Simulation summary

When a Ga atom (bonded to 4 O; 3.26 Å from the defect) at an O vacancy with one H 4.3 Å away (charge +1; as H on metal; the missing O was bonded to 2 In and 1 Ga; the metals nearest to the vacant site are Ga at 1.9 Å, In at 2.4 Å, In at 2.9 Å, Zn at 3.3 Å and Zn at 4.0 Å) in low-density a-InGaZnO4 (ρ = 4.75 g/cm³) is calculated with DFT-r2SCAN (remark: not checked against measurements; a learned potential made the glass; without the cell's charged background, about 0.2 eV higher per unit of positive charge; with the core hole its sign may differ), the initial-state Ga 1s core-level binding energy shift relative to the Ga average in the defect-free film is 0.40 eV and the initial-state chemical shift of the Ga 1s XPS binding energy from the same atom's defect-free value is 0.03 eV.
When CH4 on clean Au(111) (coverage 0.86 per nm², intact) is calculated with rev-vdW-DF2 (remark: the same calculation in r2SCAN+rVV10 missed its lab check; the real surface's reconstruction is left out), the electronic adsorption energy ΔE_ads, exothermic negative is -0.13 eV.
When the band of the umbrella of CH3 bonded to Si (3 modes per cell) at the reacting site after the step SiMe3(NMe2) → SiMe3* + NMe2* on bare Rh(111) (1.0 nm² cell) is calculated with rev-vdW-DF2 (remark: not checked against measurements; the product may have lower forms), the surface-normal component of the infrared intensity per cell is 2.0 km/mol.
We ran rev-vdW-DF2 on the reaction NiCl* + H* → Ni* + HCl* on Al-terminated Ni2Al3(10-11) (remark: this method puts whole depositions too far uphill) and found that its energy change of the surface reaction, each species adsorbed on its own is 2.36 eV.
When an O atom (bonded to 2 Si at 1.63 Å with an angle of 139°; 2.1 Å from the defect's centre; 4.7 Å into the amorphous SiO2 from the interface at the N face (000-1) of GaN) at an O vacancy (charge 0; 4.1 Å into the amorphous SiO2 from the interface at the N face (000-1) of GaN) in a stack of SiO2 on the polar faces of GaN is calculated with DFT-HSE06 (remark: one small model of the interface), the ground-state intrinsic atomic orbital charge q_IAO of O is -0.91 e.
We ran transition-state theory on HSE06-D3(BJ)//r2SCAN+rVV10 on the etch step (*Ge)(*Si)Si(OH)2 + H2O(g) + H2O(g) → (*Si)Si(OH)3 + *GeH + H2O(g) (H2O breaking the Si-Ge back bond, with a second H2O as the proton's relay; once the site has reacted with 1 H2O) on H-terminated Si0.5Ge0.5(100)-(2×1) with one H per dimer atom (at the Si that starts bonded to O at 1.64, O at 1.65, Si at 2.36 and Ge at 2.40 Å, whose 2.40 Å bond breaks, 1.22 nm² cell) (remark: r2SCAN+rVV10 missed its lab check on barriers; one random arrangement of the alloy) and found that its log10 of the rate constant in s⁻¹ for reaction from the adsorbed state at 25 °C is -10.4, its log10 of the rate constant in s⁻¹ for reaction from the adsorbed state at 250 °C is -1.1 and its log10 of the rate constant in s⁻¹ for reaction from the adsorbed state at 600 °C is 3.9.
We ran PBEsol ΔSCF on r2SCAN+rVV10 geometries on an F atom (bonded to Mo; F-Mo 1.83 Å; one of 2 alike) of intact adsorbed MoF6 on OH-terminated anatase TiO2(001) (4.7 terminal OH nm⁻²) (coverage 0.78 per nm²) (remark: not checked against measurements; the real surface's full reconstruction is left out; at best metastable, as a reacted form is lower) and found that its chemical shift ΔE_b of the fluorine 1s binding energy relative to fluorine bonded to molybdenum in MoF6 vapour is -2.16 eV.
We ran rev-vdW-DF2 on the band of the O-H stretch of hydrogen-bonded OH bonded to two Hf (the higher in wavenumber of 2 such; one mode per cell) at the reacting site after the step O-H* + MoO2Cl2 → O-MoO2Cl* + HCl on hydroxylated monoclinic HfO2(001) slab carrying 7.6 bridging OH groups per square nanometer (1.1 nm² cell) (remark: the product may have lower forms) and found that its average length of the bonds undergoing the stretching vibration is 1.000 angstrom.